formula; case; theory; result
Pca2₁ HfO2 with 6.25% Ce on the cation sites; (111) film, equibiaxial strain 0%, one SQS realization, cell contents Hf30Ce2O64; r²SCAN+rVV10; "average Bader charge of Ce 2.41 e; average Bader charge of Hf 2.73 e; average Bader charge of O -1.36 e"
Ce-doped m-ZrO2 (P21/c), 6.25 cat% Ce; Zr30Ce2O64 SQS supercell, one configuration, matched to the polar phase's (111) plane at -3% biaxial strain, own lowest-energy orientation; r²SCAN+rVV10; "average Bader charge of Ce 2.40 e; average Bader charge of Zr 2.68 e; average Bader charge of O -1.33 e"
tetragonal (P42/nmc) ZrO2 with Ce on 12.5% of the cation sites; clamped to the polar phase's (001) plane at -2% biaxial strain, in its own lowest orientation, one quasi-random Zr28Ce4O64 cell; r²SCAN+rVV10; "average Bader charge of Ce 2.41 e; average Bader charge of Zr 2.69 e; average Bader charge of O -1.33 e"
Ce-doped m-Hf0.5Zr0.5O2 (P21/c), 6.25 cat% Ce; Hf15Zr15Ce2O64 SQS supercell, one configuration, matched to the polar phase's (111) plane at +2% biaxial strain, own lowest-energy orientation; r²SCAN+rVV10; "average Bader charge of Ce 2.41 e; average Bader charge of Hf 2.72 e; average Bader charge of Zr 2.68 e; average Bader charge of O -1.34 e"